Computed values

With PBE, we obtain for manganese aluminum boride MAB phase (alternating spin-up and spin-down (001) planes) a D_calc of 5.783 g/cm^3 and an avg. NN distance r_NN of 2.009 Å.